Calculated properties

crystal, symmetry, functional, bare intraband plasma frequency ħω_p [eV], minimum Drude plasma frequency over polarization directions [eV], lowest bulk plasmon energy [eV], −ε_1/ε_2 at 633 nm, solar absorptivity of the opaque material [%], luminous transmittance of a 10 nm thick film [%]
AlNi₂Ti₂, P4₂/mnm, r²SCAN, 3.13, 2.23, 15.70, 0.14, 39, 18